an isolated pair of neutral W and Bi atoms, lowest electronic state found, head-on collision, by centre-of-mass energy
functional: scalar-relativistic r2SCAN
remark: not checked against measurements
distance of closest approach at 300 eV: 1.041 Å
distance of closest approach at 1000 eV: 0.789 Å
distance of closest approach at 3000 eV: 0.594 Å

InP (F-43m), S on P's site at the intrinsic stacking fault on (111), charge +1, relative to its site in the bulk on the polar fault's lower-energy side
functional: r2SCAN (VASP)
remark: not checked against measurements; uncertain by about 0.005 eV from the potential step across the fault
relative energy of the site in a hexagonally stacked layer 0.4 Å from the fault centre towards the anion-terminated face: 0.007 eV
relative energy of the site with local hexagonal stacking 3.0 Å from the fault midplane on the cation-face side: -0.007 eV
E_site (cubic stacking, 3.9 Å from the fault midplane toward the anion face): 0.031 eV
E_site (cubic stacking, 10.7 Å from the fault midplane toward the anion face): 0.033 eV

orthorhombic PtScGe (Pnma, No. 62), r2SCAN structure, axes b < a < c
functional: HSE06 + Boltzmann transport with a constant mean free path
remark: not checked against measurements
transverse orbital magnetoresistance Δρ/ρ at Bλ = 100 T nm (averaged over three axes): 2.0 %
transverse orbital magnetoresistance Δρ/ρ at Bλ = 1000 T nm (averaged over three axes): 40 %
longitudinal orbital MR (three-axis average, field × mean free path = 100 T nm): 1.2 %
longitudinal orbital MR (three-axis average, field × mean free path = 1000 T nm): 22 %

Pb-doped polar orthorhombic ZrO₂ (Pca2₁) with Pb on 6.25% of cation sites and charge-compensating vacancies on 3.12% of O sites, stress-free, one quasi-random Zr30Pb2O62 cell
functional: r2SCAN+rVV10
remark: not checked against measurements
B_VRH: 182 GPa
VRH shear modulus: 96 GPa

F on O's site in amorphous In-Ga-Zn oxide (In:Ga:Zn = 2:3:1), at an O site originally bonded to Ga at 1.86 Å, Ga at 2.06 Å, In at 2.20 Å, In at 2.23 Å
functional: DFT (r2SCAN)
remark: a learned potential made the glass; not checked against measurements; one site in one model; in a larger cell the conduction band may take its electrons; includes a lasting rearrangement of the glass
(+1/-1) level's depth below the conduction band minimum: -0.73 eV

reaction TiCl4* + SiCl3* → TiCl3* + SiCl4* on Si-terminated TiSi(210) (axes b < c < a)
functional: optB88-vdW//rev-vdW-DF2
remark: the same calculation in rev-vdW-DF2 missed its lab check
reaction barrier referenced to the separately adsorbed reactants: 2.01 eV

the gas-phase reaction InMe2(dmp) + H2O → InMe2(OH) + NMe2Pr, dmp: 3-dimethylaminopropyl
functional: ωB97M(2)//PBE0-D3(BJ)
remark: not checked against measurements
molar enthalpy of reaction, Δ_rH_m, at 298 K: 0.7 kJ mol⁻¹

β-Si₃N₄, C_{Si}–Ge_{Si} pair, charge -1, C1 symmetry, local vibrational mode: the only one found about its light atoms, mostly of atoms other than the defect's C, in a phonon gap
functional: HSE06 at r2SCAN's lattice
remark: its lab check passed, but had no case like this; the defect has a further local mode, which wasn't calculated
vibrational frequency in the harmonic approximation: 826 cm⁻¹

a-Ga₂O₃, Ga atom (bonded to 4 O; 3.93 Å from the defect) at an O vacancy (charge 0; the missing O was bonded to 2 Ga; nearest metals Ga at 1.3 Å, Ga at 1.6 Å, Ga at 3.0 Å, Ga at 3.5 Å and Ga at 3.7 Å)
functional: LAK on r2SCAN geometries
remark: such values missed their lab check; a learned potential made the glass; includes a lasting rearrangement of the glass
C_Q (e²qQ/h) of ⁷¹Ga: -19.3 MHz

hydrogen interstitial (H_i) in a-In-Ga-Zn-O with In:Ga:Zn = 1:1:2, 162-atom sample no. 6
functional: HISS
remark: a learned potential made the glass; not checked against measurements
thermodynamic transition level (+1/-1) below EC (most favorable site per charge state, only hydride configurations at q = -1): -0.45 eV
CTL (+1/-1) depth from the CBM, most stable site at each charge: -0.24 eV

orthorhombic Si₂CN₄ (Aea2, No. 41), Sb_{Si} defect
functional: r2SCAN with HSE06 band edges
remark: a further charge may be stable; this method missed its lab check
max. stable charge state q: 1 e
q_min (lowest stable charge state): -1 e

cubic Si (Fd3̄m, No. 227), vanadium impurity on a silicon site at a pure-edge Lomer dislocation, Burgers vector 1/2⟨110⟩, line along ⟨110⟩, glide plane (001), core structure: 5/7 ring, one defect per 15.4 Å of line
functional: DFT (r2SCAN)
remark: the crystal between the cell's cores is strongly sheared
nearest-neighbor distance of V at the dislocation core, charge state -1: 2.5 Å
Löwdin atomic charge of V at the dislocation core (defect charge state -1): 0.81 e
m_Hirshfeld(V) at the dislocation core, q = -1: 2.13 Bohr magnetons
distance of the lowest-energy site from the dislocation core centre, charge state -1: 3.0 Å
excess Voronoi volume of its most stable site in the clean dislocation core, for charge state -1: 20.7 %

CH₃CH(C)CH₃* → CH₃C(C)CH₃* + H* step on the Al-terminated γ-TiAl(110) slab
functional: RPBE//rev-vdW-DF2
remark: not checked against measurements
reaction energy relative to isolated adsorbed species, without coadsorbate interactions: 0.08 eV

aqueous cleavage of the Ga-O bond of Ga(OH)2(H2O)-OIn(OH)2(H2O) (a cluster model of an oxide of In, Ga, Zn or Sn, such as IGZO or ITO) by oxalic acid, 3 further explicit waters, etchant at 1 mol/L, a path on which the metal first binds the new group
functional: PBE0-D3(BJ)/SMD//B3LYP-D4
remark: this method missed its lab check; the change with temperature is unreliable; the metal has fewer neighbors than in many solids, so may react far more easily than its film; the metal may hold too few waters; ωB97M-V's barriers on metals are below measured ones; forms with a further bridge, which can be much lower, were left out
log10 of the per-bond transition state theory rate in s⁻¹ at 80 °C in 1 M etchant: 4.6

pristine Ru(0001), C atom (bonded to O and Ru, and to 3 Ru of the surface; one of 3 alike) of intact adsorbed tricarbonyl(2,3-dimethylbutadiene)ruthenium, coverage 0.99 per nm²
functional: RPBE ΔSCF on r2SCAN+rVV10 geometries
remark: its lab check passed, but had no case like this; at best metastable, as a reacted form is lower
EB(C 1s) (EF = 0, calibrated to one experimental line): 285.35 eV

gas-phase reaction Ta(OtBu)5 + H2O → Ta(OH)(OtBu)4 + tBuOH
functional: r2SCAN-D4//PBE0-D3(BJ)
remark: not checked against measurements; the saddle lies below the separated products; the reactants first form a complex; the barrier from the reactants' complex may be much higher
enthalpy of activation at 298 K (one step, relative to separated reactants): -30.8 kJ mol⁻¹

cubic AgCu₄Zr (F4̄3m, No. 216), r2SCAN structure
functional: r2SCAN + Boltzmann transport with a constant mean free path
remark: not checked against measurements
transverse orbital magnetoresistance Δρ/ρ at Bλ = 100 T nm (averaged over three axes): 0.79 %
transverse orbital magnetoresistance Δρ/ρ at Bλ = 1000 T nm (averaged over three axes): 29 %
longitudinal orbital MR (three-axis average, field × mean free path = 100 T nm): 0.47 %
longitudinal orbital MR (three-axis average, field × mean free path = 1000 T nm): 10 %

amorphous In-Ga-Zn-O (In:Ga:Zn = 2:1:2), metal with a share of the trapped electrons at an O vacancy (charge 0)
functional: HSE06 on r2SCAN geometries
remark: such values missed their lab check, which had only other elements; a learned potential made the glass; some sites may ionize in a larger cell
¹¹⁵In NMR quadrupolar coupling magnitude abs(C_Q), averaged over 12 In sites: 221 MHz
¹¹⁵In nuclear quadrupole coupling constant C_Q (absolute value, minimum over 12 indium sites): 68 MHz
largest ¹¹⁵In NMR quadrupolar coupling magnitude C_Q among 12 sites where the atom in question is indium: 394 MHz
¹¹⁵In NQCC (C_Q) magnitude scatter (1σ, N = 12 In sites): 110 MHz
mean magnitude of the ¹¹⁵In quadrupolar coupling constant C_Q over the 7 sites coordinated by 4 O: 211 MHz
mean magnitude of the ¹¹⁵In quadrupolar coupling constant C_Q over the 3 sites coordinated by 5 O: 152 MHz

rutile TiO2 with 4 interstitial H and 1 Ti vacancy in 16 formula units, lowest arrangement found, stress-free, space group C2/m, the ideal rutile cell's axes a ≤ b
functional: DFT (LDA)
remark: not checked against measurements
unit-cell dimension a: 4.572 Å
b-axis length: 4.572 Å
c-axis length: 2.913 Å
volume per f.u.: 30.44 Å3
largest cell-angle deviation Δθ_max from 90°: 0.7 °

bare TiSi₂(001) in the C54 phase, tricarbonyl(trimethylenemethane)ruthenium adsorbed on a full inhibitor layer of (dimethylamino)trimethylsilane (bound by SiMe3(NMe2) → SiC3H9* + C2H6N*; 1.3 per nm²), 1.57 nm² cell
functional: optB88-vdW//r2SCAN+rVV10
remark: not checked against measurements; the slab has a lower form
molecular adsorption energy, E(surface + molecule) − E(surface) − E(molecule): -0.79 eV

gaseous MoO2MeCl⁻, doublet, anion of: chloro(methyl)dioxomolybdenum
functional: ωB97X-D3(BJ)
Mo–O distance (center to ligand): 1.711 Å
r(Mo-C): 2.145 Å
r(Mo-Cl): 2.381 Å
C–Mo–Cl interatomic angle: 92 °
C–Mo–O interatomic angle: 106 °
Cl–Mo–O interatomic angle: 114 °

EtOH adsorbed on Ge(100)-(2×1), with one OH and one H on each dimer, and every OH on the same side of the row, coverage 0.78 per nm², intact
functional: r2SCAN+rVV10
remark: not checked against measurements
adsorption energy, defined as E(adsorbate/surface) − E(surface) − E(free adsorbate): -0.82 eV

half-Heusler BiNiZr
functional: DFT-PBEsol
unit cell dimension a: 6.195 Å

gas-phase Hf(CH₃O)₄ + Si₂H₆ silylation product complex before separation into Hf(CH₃O)₃(SiH₃) and SiH₃OCH₃, singlet
functional: PBE0-D3(BJ)//ωB97X-D3(BJ)
remark: not checked against measurements
relative enthalpy ΔH at 298 K (isolated reactants taken as zero): 10.3 kJ mol⁻¹